DFT results

SrPt3B [P4mm], on the lattice of CaPt3B; AM05; calculated band gap E_g: 0.00 eV
Freon 13 [Cmc2₁, No. 36], at 1 GPa; r²SCAN+D4; calculated band gap E_g: 7.48 eV
In3N2Sb [P31m]; SCAN; calculated band gap E_g: 0.00 eV
CuNi [Pm3̄m, No. 221], at the lattice parameters of IrCu; HSEsol; calculated band gap E_g: 0.00 eV
Ag₃Pt₄Sn [I4/mmm, No. 139], -1.2% isotropic strain within the (110) plane; r2SCAN; calculated band gap E_g: 0.00 eV
Ca2Sc3GaB4O14 [R3]; HSE06; calculated band gap E_g: 6.08 eV
CuGe₂P₃ [Imm2, No. 44]; PBEsol; calculated band gap E_g: 0.00 eV; vs experimental value: CuGe2P3 (phase not stated): band gap = 0.9 eV (298 K)
Ba₂BiCl [R3̄m, No. 166]; HSE06; calculated band gap E_g: 1.40 eV